| Formula | Space group | Functional | Mean atoms-in-molecules (AIM) charge on Sr [e] | Mean atoms-in-molecules (AIM) charge on Sn [e] | Mean atoms-in-molecules (AIM) charge on N [e] |
|---|---|---|---|---|---|
| triclinic SnSr3N | P-1 | r2SCAN+rVV10 | 1.30 | -1.90 | -2.01 |